DFT results

Within GFN1-xTB (tight binding), Co3Ni2ZnSi9 (C2/m) (close pair) (remark: doubtful: it includes the strain energy of another functional's geometry) is found to have a pair interaction energy E_int (negative values indicate attraction) of -0.051 eV.